Computed values

Calculations on BaCu2O3 [Cmmm, orthorhombic] (biaxially strained by -1% in the (001) plane) with r²SCAN yield a lattice constant a of 3.941 Å, a lattice constant b of 11.47 Å, a lattice constant c of 3.923 Å, a density of 5.850 g/cm³, a mean distance to the nearest neighbour of 2.025 Å and a shortest distance from Ba to its first shell of neighbours of 2.780 Å.

Calculations on MoPt5Cu4 [P4/mmm, tetragonal] (biaxially strained by -1% in the (001) plane) with r²SCAN yield a lattice constant a of 2.737 Å, a lattice constant c of 18.37 Å, a density of 15.99 g/cm³, a mean distance to the nearest neighbour of 2.655 Å, a shortest distance from Mo to its first shell of neighbours of 2.737 Å and a longest distance from Mo to its first shell of neighbours of 2.739 Å.